surface reaction Nb(CO)₂_ads → Nb(CO)_ads + CO_ads on NbSi₂(10-12), Si termination
functional: rev-vdW-DF2
remark: the barrier may be too low, as DFT didn't follow the whole path
Nb-C distance in the transition state (breaking bond): 3.07 Å
magnitude of the transition state's imaginary frequency (rigid slab): 45 cm-1
net Bader charge on the adsorbate in the transition state: -0.03 e
zero-point correction to the forward barrier: -0.01 eV